PBE predicts that t-zirconia has a theoretical lowest direct bandgap of 4.115 eV. Experiment gives ZrO2 (tetragonal, P42/nmc) a smallest direct gap of 5.87 eV (film, nanostructure, 5 nm layers in Al2O3 nanolaminate, Al2O3 absorption subtracted, optical transmission and reflection).
LDA predicts that Zn$_3$S$_2$Te (space group P3m1) (remark: doubtful: the gap is so narrow that the bands may be inverted) has an electron effective mass of 0.12 m₀.
CHGNet 0.3.0 (machine-learned potential) gives BiScO3 (space group R3c) (at 5 GPa) an elastic constant C$_{44}$ of 34.85 GPa, a ν$_{VRH}$ of 0.386, a polycrystalline longitudinal sound velocity of 4.664 km s⁻¹, a transverse sound velocity v$_t$ of the polycrystalline aggregate of 2.008 km s⁻¹ and a Debye temperature derived from elastic moduli of 285.2 K.
SevenNet-l3i5 (machine-learned potential) predicts that Mg$_2$LaNbO$_6$ (space group Fm$\bar{3}$m) (remark: without LO-TO splitting) has a top zone-centre optical mode of 821 cm^-1.
PBEsol gives LuGa2AlS6 (space group R3) (+4.5% biaxial strain in the (0001) plane) a theoretical band-gap energy of 0.9 eV.
LDA gives O1-NiO2 (space group P-3m1) a theoretical band-gap energy of 0.7 eV.
PBEsol gives indium fluoride (space group Pnma) (cell parameters taken from BiF$_3$) an electron effective mass of 0.43 m₀.
PBEsol predicts that Zn$_7$S$_4$Se$_3$ (space group R3m) has a hole eff. mass (directional harmonic avg.) of 0.357 m₀.